| Compound | Space group | System | Theory | Remark | Result | observed |
|---|---|---|---|---|---|---|
| SrPtSn2Si | I4mm | - | optB86b-vdW | - | atomic volume 23.5 Å3/atom | - |
| Mg2Sc6Fe3Co | I4mm | - | DFT-PBEsol | - | bulk modulus 80 GPa | - |
| BaTiNb2O8 | C2/m | - | DFT-PBEsol | - | computed energy band gap 2.96 eV | - |
| In2PbBr2I2 | C2/m | (100) plane strained biaxially by +2.4% | DFT-PBEsol | without LO-TO splitting | highest optical phonon frequency at Γ 112 1/cm | - |
| NiAs-type PtPb | - | - | MS-B86bl | - | computed energy band gap 0.00 eV | - |
| Ba3Sc2ZrO9 | P-3m1 | (11-20) plane strained biaxially by +3% | DFT-PBEsol | - | lowest zone-center optical phonon frequency (negative if imaginary) 66.30 1/cm | - |
| GaAl5N6 | P3m1 | -1% strain applied along the [0001] axis | DD-RSH-CAM | - | computed energy band gap 4.99 eV | - |
| YAlSbAsO8 | I-4m2 | - | DFT-HSE06 | - | computed energy band gap 3.34 eV | - |
| PtAg2Au | P4/mmm | - | DFT-PBEsol | - | computed energy band gap 0.00 eV | - |
| Cs2CN2 | C2/m | - | MACE-MPA-0 (machine-learned potential) | without LO-TO splitting | highest optical phonon frequency at Γ 1993 1/cm | - |
| PdB3 | P-6m2 | - | PET-OMat-S (machine-learned potential) | - | atomic volume 8.7 Å3/atom | - |
| GdNiAs | P6_3/mmc | in the unit cell of LaNiAs | DFT-PBEsol | - | lowest zone-center optical phonon frequency (negative if imaginary) 72.11 1/cm | - |
| Pd2RhAl3 | P-3m1 | - | LAK | doubtful: it includes the strain energy of another functional's geometry | energy relative to the composition-weighted average of RhAl and PdAl in their Pm-3m forms 41.29 meV per atom | - |
| V4Nb3 | I4/mmm | - | DFT-PBEsol | - | atomic volume 15.0 Å3/atom | - |
| NiSiO3 | R-3 | -2.25% strain applied along the [0001] axis | PBEsol+U | - | magnetic moment 0.40 μB per atom | - |
| Ba2CaZn3O3S3 | R3 | - | DFT-r2SCAN | - | lowest zone-center optical phonon frequency (negative if imaginary) 58.82 1/cm; average ε_∞ 4.617; n_∞ (orientational average) 2.149; Δn (n_e − n_o) -0.210 | - |
| LiMgTlF4 | I4mm | - | B3PW91 | - | computed smallest direct gap 5.252 eV | - |
| Zr4BN3 | Pm-3m | - | DFT (LDA) | - | average DOS within approximately ±0.2 eV of the Fermi level 0.309 states/eV per atom | - |
| hexagonal MoP | - | - | DFT-PBEsol | - | in-plane ρ_0 × λ (⊥ c) 12.39 10⁻¹⁶ Ω m²; out-of-plane (c-axis) ρλ product 9.027 10⁻¹⁶ Ω m² | - |
| Pd2B | Pnnm | - | DFT-r2SCAN | - | lowest zone-center optical phonon frequency (negative if imaginary) 94.43 1/cm | - |
| Ca2ZnSnN | P4/mmm | - | DFT-r2SCAN | - | computed energy band gap 0.00 eV | - |
| wolframite-type MgWO4 | P2/c | +2% biaxial strain in the (001) plane, other dimensions held | DFT-HSE06 | without LO-TO splitting | highest optical phonon frequency at Γ 919 1/cm | unstrained MgWO4 (wolframite, P2/c): highest zone-centre phonon 916.8 cm⁻¹ (highest Raman-active mode (Ag); infrared modes not listed, Raman spectroscopy) |
| CuAgGeS2Te | Cm | +3% biaxial strain in the (010) plane | DFT-r2SCAN | - | strain energy per atom 13.90 meV per atom; average in-plane stress (tensile positive) 3.142 GPa | - |
| Hf3Rh3Ni2B | P-62m | - | DFT-r2SCAN | - | average DOS within approximately ±0.4 eV of the Fermi level 0.422 states/eV per atom | - |
| Pb6CdTe7 | I4/mmm | - | r2SCAN+rVV10 | - | computed energy band gap 0.66 eV | - |
| BaAg2VS4 | I222 | - | BEEF-vdW | - | formation energy per atom -0.96 eV/atom | - |
| TiTa4 | R-3m | - | mBEEF | - | atomic volume 17.1 Å3/atom | - |
| ScSn2TaO6 | Amm2 | - | MS1 | - | atomic volume 14.1 Å3/atom | - |
| cubic Cs2NaAlF6 | Fm-3m | -1% biaxial strain in the (001) plane | DFT-PBEsol | - | computed smallest direct gap 7.042 eV | - |
| LuAu4In | Cmmm | - | r2SCAN+SOC | - | atomic volume 19.1 Å3/atom | - |
| KRhSe2 | R3m | - | DFT-HSE06 | - | computed smallest direct gap 1.997 eV | - |
| AlZr3Ti2 | P4/mmm | - | DFT-PBEsol | - | formation energy per atom -0.10 eV/atom | - |